Computed values

hydrogenated a-SiCN containing 39 atom % H (Si36N22C28H54 supercell), reaction Si-CH3 + NH3 → Si-NH2 + CH4 of one molecule with one Si-CH3 bond, prior to cleavage of a single 1.86 Å Si–C bond chosen for a low-lying transition state, molecule next to it, target Si bearing 2 N and 2 C, departing C bearing 3 H and 1 Si at 110°, 111° and 112° to that bond | r²SCAN+rVV10 (remark: the glass is a bond-switching model) | distance from the attacked Si to the leaving C: 1.86 Å | distance from the attacked Si to the molecule's N: 4.01 Å | distance from the molecule's N to the transferred H: 1.02 Å | distance from the leaving C to the transferred H: 4.32 Å